DFT results

Compound  Symmetry  measured  Method  Remark  Result
ordered Cu2Ge0.5Si0.5Sb2  Amm2, No. 38  -  GGA-PBEsol  -  density 7.087 g/cm³; mean distance to the nearest neighbour 2.426 Å; lattice constant a 10.31 Å; lattice constant b 3.125 Å; lattice constant c 12.25 Å; mean distance from the Cu site to its first shell of neighbours 2.749 Å
SrMgHfPbO6  Pmm2, No. 25  -  GGA-PBEsol  -  density 6.779 g/cm³; mean distance to the nearest neighbour 2.095 Å; lattice constant a 5.813 Å; lattice constant b 5.880 Å; lattice constant c 4.254 Å; mean distance from the Pb site to its 5 nearest neighbours 2.123 Å
CuSnZnO3  P4mm, No. 99  -  rev-vdW-DF2  -  density 5.422 g/cm³; mean distance to the nearest neighbour 2.025 Å; lattice constant a 3.878 Å; lattice constant c 12.04 Å; mean distance from the Cu site to its 4 nearest neighbours 1.964 Å
Li2Mg3As2Te  P4/mmm, No. 123  -  GGA-PBE  -  density 3.667 g/cm³; mean distance to the nearest neighbour 2.796 Å; lattice constant a 4.009 Å; lattice constant c 10.26 Å; mean distance from the Te site to its 6 nearest neighbours 2.823 Å
FeRu3Zn2Si2  I4mm, No. 107  -  GGA-PBE  -  density 8.742 g/cm³; mean distance to the nearest neighbour 2.509 Å; lattice constant a 4.139 Å; lattice constant c 12.11 Å; mean distance from the Si site to its 8 nearest neighbours 2.478 Å
ScTaGa2  Pmm2, No. 25  -  GGA-PBEsol  -  density 8.560 g/cm³; mean distance to the nearest neighbour 2.809 Å; lattice constant a 2.905 Å; lattice constant b 4.564 Å; lattice constant c 5.346 Å; mean distance from the Ta site to its 12 nearest neighbours 2.904 Å
AlB2-type chromium diboride  -  density = 5.22 g/cm³ (pycnometry), a = 2.969, c = 3.066 Å (θ, AlB2 type)  GGA-PBEsol  not the ground state  density 5.542 g/cm³; mean distance to the nearest neighbour 1.889 Å; lattice constant a 2.966 Å; lattice constant c 2.896 Å; mean distance from the Cr site to its 12 nearest neighbours 2.242 Å
tin ditelluride  Fd-3m, No. 227  -  GGA-PBEsol  -  density 6.818 g/cm³; mean distance to the nearest neighbour 2.979 Å; lattice constant a 11.34 Å; mean distance from the Te site to its 3 nearest neighbours 2.979 Å
TaVSe5  I4mm, No. 107  -  GGA-PBEsol  -  density 4.109 g/cm³; mean distance to the nearest neighbour 2.333 Å; lattice constant a 6.578 Å; lattice constant c 11.71 Å; mean distance from the Se site to its 2 nearest neighbours 2.387 Å
Ba2CoZnS4  P4/mmm, No. 123  -  GGA-PBEsol  -  density 4.165 g/cm³; mean distance to the nearest neighbour 2.404 Å; lattice constant a 4.417 Å; lattice constant c 10.77 Å; mean distance from the Ba site to its 8 nearest neighbours 3.209 Å
Ti4PtAl7  Pmmm, No. 47  -  GGA-PBE  -  density 5.042 g/cm³; mean distance to the nearest neighbour 2.770 Å; lattice constant a 3.910 Å; lattice constant b 3.960 Å; lattice constant c 12.24 Å; mean distance from the Pt site to its 12 nearest neighbours 2.803 Å
Hg2Sb2O5  P-3m1  -  rev-vdW-DF2  -  density 8.784 g/cm³; mean distance to the nearest neighbour 2.355 Å; lattice constant a 3.504 Å; lattice constant c 12.88 Å; mean distance from the Hg site to its 6 nearest neighbours 2.474 Å